{"formula": "stannite Cu2ZnGeSe4", "sg": "I-42m", "xc": "HSEsol", "calculated band gap [eV]": 0.75, "expt.": "Cu2ZnGeSe4 (phase not stated): band gap 1.6 eV (direct)"}
{"formula": "AgCuPd4Sn2", "sg": "P4/nmm", "case": "external pressure of 8 GPa", "xc": "DFT (PBEsol)", "volume [Å³/atom]": 15.0}
{"formula": "neptunium(IV) bromide", "sg": "I4_1/amd", "xc": "optB86b-vdW+U+SOC", "largest spin moment on one atom [μB]": 2.255, "largest orbital moment on one atom, in size [μB]": 0.118}
{"formula": "Sr3CaO4", "sg": "Pm-3m", "xc": "PBEsol+U", "bulk modulus [GPa]": 98}
{"formula": "Cl6GaInMn", "sg": "P312", "xc": "PBEsol+DMFT", "largest lasting moment of a d shell in the paramagnet [μB]": 4.844, "largest instantaneous moment of a d shell [μB]": 4.860}
{"formula": "kesterite-type copper zinc tin sulfide", "case": "external pressure of 16 GPa", "xc": "HSE06 hybrid DFT", "change in volume [%]": -14.34}
{"formula": "Ga2IrO6", "sg": "Pnnm", "xc": "r2SCAN meta-GGA", "volume [Å³/atom]": 10.8}
{"formula": "Al2GaN4Y", "sg": "Cmmm", "xc": "revTPSS", "volume [Å³/atom]": 10.4}